First-principles data

PBEsol gives the Ba2CI2N2 (0 1 0) surface (C2/m, no. 12) (film thickness 7.1 Å) an ionization potential of 4.78 eV.
HSE12 predicts that an isolated sheet of Sb2SeTe2 (P2/m, no. 10) (N = 2 layers) has an ionization potential of 5.26 eV.
PBEsol predicts that the (010) surface of CsCo3O6 (C2/m) (8.4 Å film) has an ionization potential of 5.39 eV.
LDA+U predicts that the (001) surface of KMnO4 (Pnma) (11.1 Å film) has an ionization potential of 7.66 eV.
HSE06 gives the (110) surface of Ga2AsBi (I-42d) (6.4 Å film) an ionization potential of 4.74 eV.
HSEsol+SOC predicts that the LaOPZn (1 0 1) surface (P4/nmm, no. 129) (film thickness 3.6 Å) has an ionization potential of 4.37 eV.
rVV10 gives a sheet of Hf3Zr2Se10 (C2/m) (2 layers) an ionization potential of 5.68 eV.
HISS predicts that the Ge5Si (0 1 0) surface (P2_1/m, no. 11) (H-terminated 6.0 Å slab) has an ionization potential of 5.19 eV.
PBEsol predicts that the (100) surface of Cs2CdGeTe4 (I-42m) (4.5 Å film) has an ionization potential of 5.05 eV.
r2SCAN gives the SeSr3Te2 (0 0 1) surface (Immm, no. 71) (film thickness 6.9 Å) an ionization potential of 4.11 eV.
r2SCAN gives the AlNaPo2 (1 0 1) surface (I4/mcm, no. 140) (film thickness 10.7 Å) an ionization potential of 5.10 eV.
r2SCAN predicts that a (11-20)-cut slab of BaF6Mo (~11 Å thick, indexed on the ordered crystal's axes, outermost F replaced by H) has an ionization potential of 5.45 eV.
OFR2 gives the Bi2CaO4 (0 0 1) surface (C2/m, no. 12) (film thickness 18.3 Å) an ionization potential of 5.52 eV.
vdW-DF3-opt2 predicts that a (001) film of CsHg2GaSe4 (about 9 Å thick (on the ordered crystal's own axes)) has an ionization potential of 5.72 eV.
TPSS predicts that the In2S3 (11-20) surface (R-3c, no. 167) (film thickness 13.1 Å) has an ionization potential of 6.24 eV.
HISS+SOC gives the BeCdHgTe3 (0 1 0) surface (Cm, no. 8) (film thickness 6.5 Å) an ionization potential of 5.75 eV.
HSE06 predicts that the (110) surface of BeCN2 (I-42d) (8.1 Å film) has an ionization potential of 7.38 eV.
r2SCAN gives the AgF6NiRb2 (1 1 0) surface (Fm-3m, no. 225) (film thickness 5.9 Å) an ionization potential of 6.13 eV.
HISS predicts that a (100)-cut slab of As2O8SiSr (thickness ≈ 12 Å, indices referred to the ordered cell) has an ionization potential of 8.26 eV.
HSE06 gives the (100) surface of Pb3SnSe4 (I4/mmm) (15.2 Å film) an ionization potential of 4.30 eV.
r2SCAN gives the Br5Na2Tl3 (1 1 0) surface (C2/m, no. 12) (film thickness 8.4 Å) an ionization potential of 5.79 eV.
WC predicts that the (101) surface of Mg2GeSe4 (I-42m) (15.7 Å film) has an ionization potential of 6.08 eV.
HSE06 gives the Al3As5GaIn (0 1 0) surface (Cm, no. 8) (film thickness 4.1 Å) an ionization potential of 5.92 eV.
HSE12s gives the AlAsGaSb (0 1 0) surface (Pmc2_1, no. 26) (film thickness 7.2 Å) an ionization potential of 5.01 eV.